{"compound": "CaSc5Se6", "space_group": "#12", "method": "DFT (r2SCAN)", "nearest-neighbour bond length d(Sc–Se) [Å]": 2.71, "nearest-neighbour bond length d(Ca–Se) [Å]": 2.82}